Compound & Space group & System & Functional & Remark & Result \\
\hline
ordered Mg₀.₇₅Cd₀.₂₅Te & P4̄3m, #215 & boron at an interstitial site (Bᵢ), an ordered alloy & r2SCAN+rVV10 with HSE06 band edges & a lower state may be missing; a further charge may be stable & highest stable defect charge state 3 e; q_min (lowest stable charge state) -1 e \\
gallium interstitial in amorphous LaAlO₃ & - & charge 0, mean over cells' lowest sites & PBEsol on r2SCAN geometries & not checked against measurements; a learned potential made the glass; charge or spin leaves the guest in some cells & incorporation energy with respect to bulk Ga 1.95 eV; incorporation energy relative to an isolated Ga atom -1.11 eV \\